DFT results

Within SOGGA, triclinic La2YIn3Se4S2 (space group P-1) (remark: doubtful: it includes the strain energy of another functional's geometry) is found to have a ΔH_mix relative to La2YIn3S6 (C2/m) and La2YIn3Se6 (C2/m) of -1.643 meV/atom.